Simulation summary

Compound & System & Functional & Remark & Integral reaction energy at this coverage, averaged from zero coverage [eV] \\
\hline
aluminum (111) surface, bare before adsorption, with 7.3 × 10¹⁴ I atoms/cm² adsorbed & reaction I(g) → I(surface), 0.83 nm² cell & r2SCAN+rVV10 & this method missed its lab check; a rebuilt layer, which a real surface needn't reach & -2.44 \\